PET-OMAD-S (machine-learned potential) predicts that a neutral S interstitial in Pb2SSe [R-3m] (28-atom cell, from the pure elements) has a defect formation enthalpy ΔHf of 1.15 eV.
PBEsol predicts that an Al6Co(100) slab [I4/mmm, no. 139] (5.6 Å thick film) has an E_surf of 1.33 J/m^2.
LDA predicts that Sn substituting for Ge in Y2Ti2GeSi [P4mm] (1 in 4) has a lattice constant a of 3.984 angstrom, a c-axis length of 7.517 angstrom, a ⟨d⟩ from the doped site to its 9 NNs of 2.925 angstrom and a relative variation of the volume per atom of 1.720 %.
HSE06@PBE gives a monoclinic digallium trisulfide(010) slab [Cc, no. 9] (9.6 Å thick film) an E_vac − E_CBM of 3.93 eV.
PBEsol predicts that a TiHfC(11-20) slab [R3m, no. 160] (7.9 Å thick film) has an E_surf of 3.02 J/m^2.
B3LYP predicts that HfGeO4 (hafnium germanate) [C2/c, no. 15] has a calculated width of the largest electronic gap close to EF of 6.176 eV and a calculated E_LUMO − E_HOMO of 6.176 eV.
HSE06@PBE predicts that the (0001) surface of CaMg2Sb2 [P-3m1] (22.7 Å film) has a calculated bandgap of 1.77 eV.
PBEsol gives YSc2In2N5 [C2/m] a lattice constant a of 10.68 angstrom, a lattice parameter b of 3.288 angstrom and a c-axis length of 8.024 angstrom.
PBEsol predicts that NiW2 [I4/mmm, no. 139] has a density of electronic states g(E) within roughly 0.2 eV on either side of the Fermi level of 1.341 states/eV per atom and a mean Fermi speed of 2.121 10⁵ m/s.
PBEsol gives a Ni9Fe2Mn(0001) slab [P-3m1, no. 164] (6.1 Å thick film) an average nearest-neighbor distance ⟨dNN⟩ of 2.443 angstrom, a slab thickness between the outermost nuclei of 3.975 angstrom and a minimum nearest-neighbour distance of 2.442 angstrom.
PBEsol predicts that Mg4Sb2O [I4/mmm, no. 139] has a cell volume per atom of 19.1 Å³ per atom.
vdW-DF-C09 gives the (11-20) surface of FeNi [P-6m2] (7.6 Å film) a density of electronic states g(E) within roughly 0.2 eV on either side of the Fermi level of 1.112 states/eV per atom, an electron spin polarization in an energy window around EF of -67.22 % and a largest single-site spin moment (m_max) of 3.058 μB.
PBEsol predicts that a SnGeTe2(010) slab [Cm, no. 8] (4.3 Å thick film) has an ionisation energy of 4.41 eV.
PBE predicts that Bi2Ni2TiMg [R3m, no. 160] (remark: without LO-TO splitting) has a highest optical phonon frequency at Γ of 245 cm^-1.
PBE predicts that the (001) surface of FeSb2 [Pnnm] (7.8 Å film) (remark: doubtful: it includes the strain energy of another functional's geometry) has an E_surf of 1.26 J/m^2.
r2SCAN predicts that Sb substituting for Te (site 2 of 5) in In7Te10 [R32] (1 in 20) (remark: doubtful) has a ΔE_sub of 1.29 eV.